Calculated properties

PET-OMAD-S+D3(BJ) (machine-learned potential) predicts that WMoS4 [P-6m2] (+0.5% uniaxial strain along [0001]) has a lowest optical phonon frequency at Γ (imaginary shown as negative) of 36.12 1/cm.
SevenNet-0 (machine-learned potential) predicts that Pb2SnNbO6 [P4/mmm] has a lowest optical phonon frequency at Γ (imaginary shown as negative) of -100.1 1/cm.
PET-OMat-S (machine-learned potential) gives IrCo2CuAl2 [P-4m2] a lowest optical phonon frequency at Γ (imaginary shown as negative) of -115.9 1/cm.
BLYP predicts that 9R Li [#166] (-1% strain applied along the [0001] axis) has a lowest optical phonon frequency at Γ (imaginary shown as negative) of 115.3 1/cm.
PET-OMAD-S (machine-learned potential) predicts that LaSc2N3 [P-3m1] has a lowest optical phonon frequency at Γ (imaginary shown as negative) of 48.68 1/cm.
DFT-PBE predicts that KYS2 [R-3m] has a lowest optical phonon frequency at Γ (imaginary shown as negative) of 100.2 1/cm.
DFT-PBEsol gives In3Ga2P3As2 [R3m] (at 3 GPa) a lowest optical phonon frequency at Γ (imaginary shown as negative) of 34.60 1/cm.
DFT-PBEsol predicts that alpha-PbF2 ((001)-plane biaxial strain: +2.4%) has a lowest optical phonon frequency at Γ (imaginary shown as negative) of 25.69 1/cm, an average high-frequency dielectric constant of 3.648 and a long-wavelength index of refraction (isotropic average) of 1.910. Experiment gives unstrained PbF2 (Pnma) a refractive index of 1.847 (at 589 nm, cation coordination 9, mean if anisotropic). Experiment gives unstrained PbF2 (phase not stated) an electronic permittivity of 3.08.
SevenNet-l3i5 (machine-learned potential) predicts that HgZnS2 [P3m1] (+1.5% uniaxial strain along [11-20]) has a lowest optical phonon frequency at Γ (imaginary shown as negative) of 43.17 1/cm.
DFT-PBE gives Ca1 Cl1 F1 [#216] a lowest optical phonon frequency at Γ (imaginary shown as negative) of 114.7 1/cm.
r²SCAN+rVV10 gives Hf3SSe5 [P3m1] a lowest optical phonon frequency at Γ (imaginary shown as negative) of 17.78 1/cm.
PET-OMat-S (machine-learned potential) predicts that Zr3Al [Pm-3n] has a lowest optical phonon frequency at Γ (imaginary shown as negative) of 102.4 1/cm.
DFT-PBE predicts that LiAlW2O8 [P2] has a lowest optical phonon frequency at Γ (imaginary shown as negative) of 96.65 1/cm.
DFT-PBE predicts that CoNi3Si8 (cobalt nickel silicide) [#47] ((001)-plane biaxial strain: -1%) has a lowest optical phonon frequency at Γ (imaginary shown as negative) of 121.1 1/cm.
rigid-ion Morse (force field) gives Ge1 O8 Zr3 [#123] a lowest optical phonon frequency at Γ (imaginary shown as negative) of -183.1 1/cm.
GFN1-xTB (tight binding) predicts that SnSi (tin silicide) [#216] ((111)-plane biaxial strain: -4.5%) has a lowest optical phonon frequency at Γ (imaginary shown as negative) of 374.7 1/cm.
PBE+D3(BJ) predicts that α-SnO ((001) biaxial strain, ε_∥ = -2.25%, ε_⊥ = 0) has a lowest optical phonon frequency at Γ (imaginary shown as negative) of 116.1 1/cm.
DFT (LDA) gives Ga1 In1 Se1 Te1 [#160] ((0001)-plane biaxial strain: -1.5%) a lowest optical phonon frequency at Γ (imaginary shown as negative) of 41.89 1/cm.
MACE-MPA-0 (machine-learned potential) gives Sr2TiRuO6 [P4/mmm] a lowest optical phonon frequency at Γ (imaginary shown as negative) of 64.52 1/cm.
PET-OMat-S (machine-learned potential) gives Ge2 Li2 Mg1 Si1 [#160] a lowest optical phonon frequency at Γ (imaginary shown as negative) of 60.72 1/cm.
DFT-PBE gives double perovskite Ba2YBiO6 a lowest optical phonon frequency at Γ (imaginary shown as negative) of -118.0 1/cm, an average high-frequency dielectric constant of 4.792, a long-wavelength index of refraction (isotropic average) of 2.189 and an extraordinary minus ordinary refractive index of 0.000.
MACE-MPA-0 (machine-learned potential) gives RuTaO4 [Cmmm] a lowest optical phonon frequency at Γ (imaginary shown as negative) of -72.39 1/cm.
vdW-DF-cx predicts that P-AuBr (-4.5% [100] uniaxial strain, lateral dimensions fixed) has a lowest optical phonon frequency at Γ (imaginary shown as negative) of 20.71 1/cm.
PET-OMat-S (machine-learned potential) predicts that Al1 As1 B1 N1 [#160] has a lowest optical phonon frequency at Γ (imaginary shown as negative) of 153.5 1/cm.
MACE-MPA-0+D3(BJ) (machine-learned potential) predicts that Mo2 Se3 Te1 [#156] (-1.5% strain applied along the [11-20] axis) has a lowest optical phonon frequency at Γ (imaginary shown as negative) of 20.43 1/cm.
PET-MAD-S 1.6 (machine-learned potential) gives WMoN2 (tungsten molybdenum nitride) [#12] a lowest optical phonon frequency at Γ (imaginary shown as negative) of 103.8 1/cm.
MACE-MPA-0 (machine-learned potential) predicts that Pb4Sn3Ge (lead tin germanide) [#215] has a lowest optical phonon frequency at Γ (imaginary shown as negative) of 21.72 1/cm.
MACE-MPA-0 (machine-learned potential) gives F3 O4 P1 Pt3 [#146] a lowest optical phonon frequency at Γ (imaginary shown as negative) of 46.22 1/cm.
PET-MAD-S 1.6 (machine-learned potential) predicts that In5AlP6 (indium aluminum phosphide) [#115] has a lowest optical phonon frequency at Γ (imaginary shown as negative) of 49.21 1/cm.
SevenNet-l3i5 (machine-learned potential) predicts that IrCo2NiSi8 (iridium cobalt nickel silicide) [#160] has a lowest optical phonon frequency at Γ (imaginary shown as negative) of 47.53 1/cm.
DFT-PBEsol predicts that B2 ScAl ((111)-plane biaxial strain: +4.5%) has a lowest optical phonon frequency at Γ (imaginary shown as negative) of 234.9 1/cm.
DFT-r2SCAN predicts that ThRu2Ge2 [I4/mmm] (+1.6% uniaxial strain along [110], other dimensions held) has a lowest optical phonon frequency at Γ (imaginary shown as negative) of 84.25 1/cm.